model SiOCH: methylated a-SiO2, 2.8 Si-CH3 nm⁻², 1.4 OH nm⁻², reaction C-H* + RuO4 → C-(RuO4·H)* at a full inhibitor layer of methanesulfonic acid (bound by MeSO3H + OH* → CH3SO3* + H2O; 0.7 per nm²), cell footprint 1.45 nm²
functional: rev-vdW-DF2//r2SCAN+rVV10
remark: not checked against measurements; one patch of a glass that a learned potential made; the slab may have a lower form
apparent barrier (transition state vs. separated reactants): 0.90 eV
activation barrier relative to the adsorbed state: 1.31 eV
ΔETS, inhibited minus uninhibited surface, each at its best site: 0.08 eV
adsorbed-product state energy with respect to the isolated reactants: -0.41 eV